Calculated properties

low-density amorphous InGaZnO4 (4.75 g/cm³), hydroxyl's O at an O vacancy holding two H (charge +2); HSE06 on r2SCAN geometries (remark: such values missed their lab check; a learned potential made the glass; some sites include a lasting rearrangement of the glass); absolute value of C_Q(¹⁷O), averaged over 8 sites 6.70 MHz; 8-site minimum of the magnitude of C_Q = eQV_zz/h for O-17 3.84 MHz; upper end of the range of ¹⁷O C_Q magnitudes across 8 sites 8.22 MHz; standard deviation (1σ) of the magnitude of the ¹⁷O quadrupolar coupling constant C_Q over 8 sites 1.48 MHz